Calculated properties

When monoclinic Sr3LaMn4O10 [Pm] is calculated with HSE06, the computed energy band gap is 0.00 eV. We ran HSE06 on C15H20N2O3 [Cc] and found that its computed energy band gap is 4.54 eV. When monoclinic Ra2CuBr6 [P2_1/c] is calculated with r2SCAN+U+rVV10, the computed energy band gap is 1.01 eV. We ran HSE06 on tetragonal LiAcOS [P4/nmm] and found that its computed energy band gap is 4.19 eV. We ran r2SCAN+U on monoclinic Co3AsO8 [C2/m] and found that its computed energy band gap is 1.53 eV. We ran GW (G₀W₀@r2SCAN) on Ca3Ga3TaSi2O14 [P321] and found that its computed energy band gap is 6.83 eV. When triclinic K2TlTiCl6 [P-1] is calculated with HSE06, the computed energy band gap is 2.69 eV. When orthorhombic Sr2Rh2Al [Immm] is calculated with r²SCAN, the computed energy band gap is 0.00 eV. When tetragonal KCO [I4/mmm] is calculated with HSE06, the computed energy band gap is 3.61 eV. When trigonal Li2BaSrAsP [P3m1] is calculated with HSE06, the computed energy band gap is 1.62 eV. We ran r²SCAN on monoclinic Mn2Fe3 [C2/c] and found that its computed energy band gap is 0.00 eV. When monoclinic K2Ni(SO4)2·6H2O [P2_1/c] is calculated with HSE06, the computed energy band gap is 6.31 eV. When rhombohedral Ba4ZrOs3O12 [R-3m] is calculated with r²SCAN, the computed energy band gap is 0.28 eV. When orthorhombic RbLiO [Pnma] is calculated with GW (G₀W₀@r2SCAN), the computed energy band gap is 4.83 eV. When orthorhombic FeNiPd4 [Cmmm] is calculated with r²SCAN, the computed energy band gap is 0.00 eV. We ran HSE06 on tetragonal Sr2(HF)2(HF2)2(PF6)F [P4_122] and found that its computed energy band gap is 9.97 eV.